Computed values

Ti₂MoAl₂ (space group P-1, No. 2) | PBEsol | density of states within about 0.4 eV of the Fermi energy 0.716 states/eV per atom
tricopper germanide (Cu₃Ge) (space group P6₃/mmc, No. 194), neutral Nᵢ, supercell size: 24 atoms | optPBE-vdW | density of states within about 0.4 eV of the Fermi energy 0.304 states/eV per atom
Ti₅P₃ (space group P6₃/mcm, No. 193) | LDA | density of states within about 0.4 eV of the Fermi energy 0.864 states/eV per atom
HfTi₉Ge₆ (space group P312, No. 149), neutral V_Ti (site 4 of 4), supercell size: 32 atoms | PBEsol | density of states within about 0.4 eV of the Fermi energy 0.767 states/eV per atom
Mg₅Zn (space group Pmmm, No. 47) | HSE12s | density of states within about 0.4 eV of the Fermi energy 0.347 states/eV per atom
Y₂IrNi (space group Fm-3m, No. 225), neutral V_Y, supercell size: 32 atoms | r2SCAN+rVV10 | density of states within about 0.4 eV of the Fermi energy 0.495 states/eV per atom
TaW₃S₅Te₃ (space group Pm, No. 6), neutral V_Te (site 1 of 3), supercell size: 24 atoms | r2SCAN+SOC | density of states within about 0.4 eV of the Fermi energy 0.362 states/eV per atom
Zr₂Fe₂In (space group P4/mbm, No. 127), Ta_Zr, substituted fraction x = 1/12 | LDA | density of states within about 0.4 eV of the Fermi energy 1.073 states/eV per atom | DOS spin polarization near E_F -22.43 % | total magnetic moment per cell 14.9 μB | maximum site-projected spin moment 1.497 μB
Mo₃S₃I (space group R-3, No. 148), neutral Sᵢ, supercell size: 28 atoms | PBEsol | density of states within about 0.4 eV of the Fermi energy 0.455 states/eV per atom
Ti₂TaSb (space group P4₂/mmc, No. 131), Nb_Ta, substituted fraction x = 1/8 | r²SCAN | density of states within about 0.4 eV of the Fermi energy 1.220 states/eV per atom
Pd₃Ag₈ (space group C2/m, No. 12) | r²SCAN | density of states within about 0.4 eV of the Fermi energy 0.247 states/eV per atom
Cu₂NiAsS₄ (space group I-42m, No. 121) | r²SCAN | density of states within about 0.4 eV of the Fermi energy 0.545 states/eV per atom
Zr3TiTe8 (space group C2/m) | HSE06+D3(BJ) | density of states within about 0.4 eV of the Fermi energy 0.210 states/eV per atom
FeCo₃Ga₄ (space group P4/mmm, No. 123) | PBEsol | density of states within about 0.4 eV of the Fermi energy 0.695 states/eV per atom | maximum site-projected spin moment 0.071 μB
Ba₃OsRu₂Rh₃P₆ (space group F222, No. 22) | HSE06 | density of states within about 0.4 eV of the Fermi energy 0.286 states/eV per atom | E_mix (ref. BaRuRhP₂ and BaOsRhP₂, both I-4m2) -2.031 meV atom⁻¹
Cu₃SbSe₄ (space group I-42m, No. 121), Ca_Sb, substituted fraction x = 1/4 | HSE06 | density of states within about 0.4 eV of the Fermi energy 0.339 states/eV per atom
Sr2RuZnO6 (space group C2/m) | PBEsol | density of states within about 0.4 eV of the Fermi energy 0.387 states/eV per atom | DOS spin polarization near E_F 65.03 % | maximum site-projected spin moment 1.060 μB
Pt2CuAl3 (space group P4/mmm) | AM05 | density of states within about 0.4 eV of the Fermi energy 0.290 states/eV per atom
Ti₂MoCo (space group Fm-3m, No. 225), vanadium at the titanium position, substituted fraction x = 1/16 | r²SCAN | density of states within about 0.4 eV of the Fermi energy 0.831 states/eV per atom
TaVMoC₂ (space group R3m, No. 160), neutral vanadium-on-molybdenum antisite, supercell size: 35 atoms | TASK | density of states within about 0.4 eV of the Fermi energy 0.549 states/eV per atom
Mg₆Ga₅N (space group R-3c, No. 167) | r²SCAN | density of states within about 0.4 eV of the Fermi energy 0.253 states/eV per atom
Y₃Ag₂Si₄ (space group C2/m, No. 12), Sb_Si (next to 2 Ag and 1 Si), substituted fraction x = 1/12 | PBEsol | density of states within about 0.4 eV of the Fermi energy 0.368 states/eV per atom
Pd₂Au₃Cu (space group C2/m, No. 12), neutral Au_Cu, supercell size: 36 atoms | r²SCAN | density of states within about 0.4 eV of the Fermi energy 0.406 states/eV per atom
WP2 (space group C2/m), neutral W interstitial, 36-atom cell | HSE06 | density of states within about 0.4 eV of the Fermi energy 0.273 states/eV per atom
body-centered cubic elemental tantalum | HSE06 | density of states within about 0.4 eV of the Fermi energy 1.079 states/eV per atom
FePb₂ (space group I4/mcm, No. 140) | PBEsol | density of states within about 0.4 eV of the Fermi energy 0.781 states/eV per atom | DOS spin polarization near E_F -41.04 % | maximum site-projected spin moment 2.481 μB
In₃Ga₃PSb₅ (space group Pmm2, No. 25), neutral V_In (next to 4 Sb), supercell size: 24 atoms | PBEsol | density of states within about 0.4 eV of the Fermi energy 0.351 states/eV per atom
LaFeAl₁₁ (space group P-1, No. 2), neutral Laᵢ, supercell size: 26 atoms | PBEsol | density of states within about 0.4 eV of the Fermi energy 0.517 states/eV per atom
Hf₈Si (space group I4/mmm, No. 139), Zr_Hf (next to 10 Hf and 2 Si), substituted fraction x = 1/24 | PBEsol | density of states within about 0.4 eV of the Fermi energy 0.987 states/eV per atom
Cu₁₁Sb₃ (space group Pm, No. 6), neutral V_Sb (site 1 of 3), supercell size: 28 atoms | r2SCAN+SOC | density of states within about 0.4 eV of the Fermi energy 0.273 states/eV per atom
Ti₂IrSi₂ (space group C2/m, No. 12), Ru_Ir, substituted fraction x = 1/6 | PBEsol | density of states within about 0.4 eV of the Fermi energy 0.633 states/eV per atom
ZrMn₄In (space group F-43m, No. 216), Hf_Zr, substituted fraction x = 1/4 | HSE12 | density of states within about 0.4 eV of the Fermi energy 0.335 states/eV per atom | DOS spin polarization near E_F -23.66 % | total magnetic moment per cell 58.64 μB | maximum site-projected spin moment 4.136 μB